1. tetragonal cesium tin telluride (Cs4SnTe4) [I-42m], temperature: 300, carriers: electrons, doping: 19: phonons at Γ and the response to a field (r2SCAN+rVV10) static permittivity entered in the AMSET transport calculation 6.9, effective polar phonon energy 11 meV